Calculated properties

* Sc3CoAl3Sn2 [P-62m, #189]: LDA (remark: doubtful: it includes the strain energy of another functional's geometry) ΔH_f -0.65 eV per atom
* 3R-copper(I) aluminate, Ag_Al defect, site fraction 1/16: GGA-PBEsol total spin magnetic moment of the cell 2 Bohr magnetons, largest single-site spin moment (m_max) 0.560 Bohr magnetons
* Mg2Ag2Ga2Se5I [P1, #1], near configuration: LDA calculated largest energy gap near the Fermi level 0.296 eV, calculated highest occupied to lowest unoccupied eigenvalue gap 0.296 eV
* Ir2CoZn [P4mm, #99]: SevenNet-l3i5 (machine-learned potential) single-crystal elastic constant C44 118.8 GPa, Poisson's ratio ν_H in the Hill approximation 0.323, polycrystalline longitudinal sound velocity 4.562 km s⁻¹, v_t (polycrystal) 2.334 km s⁻¹, Debye temperature (elastic) 326.6 K